DFT results

tetragonal TiPbO3, Cr incorporated on the Ti sublattice / hybrid DFT (HSE06) (remark: less sure for a partly filled d or f shell; the host's gap is unsure; this method missed its lab check) / (+/0) donor level above the valence band 0.56 eV / (+/0) donor level below the conduction band 2.59 eV / (0/−) acceptor level above the valence band 1.03 eV / (0/−) acceptor level below the conduction band 2.12 eV
C-type Sc2O3, C incorporated on the O sublattice / G₀W₀@r²SCAN + r²SCAN relaxation energies (remark: an unsure finite-size correction; a charge may not be stable; the host's gap may be too narrow; not converged with the cell's size; not checked against measurements) / (4+/3+) transition level above the valence band 2.82 eV
ferroelectric TaLiO3, C incorporated on the Li sublattice / G₀W₀@r²SCAN + r²SCAN relaxation energies (remark: the host's gap is unsure; not converged with the cell's size; not checked against measurements) / (3+/+) transition level above the valence band 4.16 eV
wurtzite AlN, As incorporated on the Al sublattice / G₀W₀@r²SCAN + r²SCAN relaxation energies (remark: the host's gap may be too narrow; not converged with the cell's size; not checked against measurements) / (2+/0) transition level above the valence band 3.54 eV
4H-SiC, W incorporated on the Si sublattice, Si(k) site, total magnetization 1 μ_B (q = +1) and 2 μ_B (q = 0) / DFT (r2SCAN) (remark: this method missed its lab check) / (+/0) donor level above the valence band 1.33 eV / (+/0) donor level below the conduction band 1.27 eV; vs observed: SiC (4H, P63mc): defect level below the conduction band = 1.45 eV (for W, deep donor (+/0), approximate optical photoionization threshold, photo-induced absorption threshold)
alpha-Si3N4, Ge incorporated on the Si sublattice, 6c site, 4-fold coordinated by nitrogen, average site–N distance 1.74 Å / hybrid DFT (HSE06) (remark: the host's gap may be too narrow) / (0/2−) transition level above the valence band 5.02 eV / (0/2−) transition level below the conduction band 1.11 eV
Si substituting for Mo in free-standing monolayer 2H-MoTe2 / hybrid DFT (HSE06) (remark: the defect holds the carrier little better than the perfect sheet does; such values missed their lab check) / (−/2−) double acceptor level above the valence band 1.58 eV / (−/2−) double acceptor level below the conduction band -0.01 eV / ε(-1/-2) vs. vacuum -3.64 eV
baddeleyite-type HfO2, N interstitial, global-minimum configuration found for each charge state / DD-r²SCAN (remark: not checked against measurements) / (3+/2+) triple donor level above the valence band 1.16 eV / ∂(ε(+3/+2) − E_VBM)/∂P -15 meV/GPa / pressure coefficient of the depth of the (+3/+2) charge transition level below the conduction band edge 23 meV/GPa